DFT results

adsorbed Sb atom (Sb_ad) on free-standing monolayer 1T-SnSe2 / dielectric-dependent range-separated hybrid r²SCAN (remark: a shallow level, mostly set by the cell's size; depends on the cell's size; such values missed their lab check) / E(+/0) - E_VBM: 1.60 eV / E_CBM - E(+/0): 0.76 eV / vacuum-aligned ε(+1/0): -5.45 eV
a-In–Ga–Zn–O with cation ratio In:Ga:Zn = 1:2:1, O atom (bonded to 3 Ga; 2.92 Å from the defect) at an O vacancy (charge 0; the missing O was bonded to 3 Ga; nearest metals Ga at 1.6 Å, Ga at 1.8 Å, Ga at 2.4 Å, Zn at 2.7 Å and Ga at 3.5 Å) / DFT (r2SCAN) (remark: such values missed their lab check; a learned potential made the glass) / electric quadrupole coupling constant C_Q of the O-17 nucleus: 5.28 MHz / electric field gradient asymmetry parameter: 0.45
intralayer interstitial O_i in unsupported monolayer BiOCl / hybrid DFT (HSE06) (remark: the same atoms are lower as another defect; one charge is never the lowest in HSE06 (negative U); such values missed their lab check) / E(2+/+) - E_VBM: 0.70 eV / E_CBM - E(2+/+): 3.07 eV / vacuum-aligned ε(+2/+1): -7.48 eV / E(+/0) - E_VBM: 0.68 eV / E_CBM - E(+/0): 3.09 eV / vacuum-aligned ε(+1/0): -7.50 eV
interstitial H in amorphous In-Ga-Zn oxide (In:Ga:Zn = 3:1:2), mean over samples / HSE06 + transition-state theory with r²SCAN prefactors (remark: a learned potential made the glass; the activation energy is too high, to judge by measurements) / defect diffusivity at 100 °C in charge state +1, as log10(D in cm²/s): -18.0 / defect diffusivity at 200 °C in charge state +1, as log10(D in cm²/s): -14.5 / defect diffusivity at 300 °C in charge state +1, as log10(D in cm²/s): -12.2 / defect diffusivity at 400 °C in charge state +1, as log10(D in cm²/s): -10.6